At the r2SCAN, harmonic level, YbPtGe (space group Pnma) shows a mean force constant of Ge (r2SCAN) of 124 N/m.